Calculated properties

low-density non-crystalline InGaZnO4 (mass density 5.24 g/cm³), O vacancy (charge +1; the missing O was bonded to 2 In and 1 Zn; nearest metals Zn at 1.9 Å, In at 2.3 Å, In at 2.5 Å, Ga at 3.1 Å and Ga at 3.8 Å) by r²SCAN (remark: not checked against measurements; a learned potential made the glass; this form is never the stable one in HSE06) -> square root of the second central moment of the full EPR spectrum due to In, Ga and H hyperfine interactions 43.5 mT, root-mean-square width of the entire electron spin resonance spectrum arising from indium, gallium and hydrogen hyperfine interactions (neglecting the nucleus that broadens it most) 21.7 mT, spin participation ratio (as a fraction of a cell of about 170 atoms) 0.038